DFT results

| Compound | Symmetry | System | Functional | Result |
|---|---|---|---|---|
| LaPtCd2 intermetallic | #63 | (010) slab | r2SCAN+rVV10 | work function 3.0 eV |
| iron cobalt germanide (Fe4Co5Ge2) | #115 | - | r²SCAN | shear modulus 99 GPa; Young's modulus 253 GPa |
| potassium yttrium niobium chloride (KYNb3Cl13) | #143 | - | r2SCAN+rVV10 | bulk modulus 17 GPa |
| PoO4Te | #19 | - | r2SCAN+rVV10 | volume 15 Å³/atom |